First-principles data

According to transition-state theory on r²SCAN+rVV10 with PBEsol's prefactor, Pt/Rh(110) (single adatom) (remark: this method missed its lab check on barriers; the slab's magnetism may be an artefact) has a k_hop,2 per path, second-easiest direction (T = 25 °C) of 1.7e-15 s⁻¹, a k_hop,2 per path, second-easiest direction (T = 100 °C) of 4.6e-10 s⁻¹, a k_hop,2 per path, second-easiest direction (T = 250 °C) of 0.00071 s⁻¹ and a k_hop,2 per path, second-easiest direction (T = 400 °C) of 1.9 s⁻¹.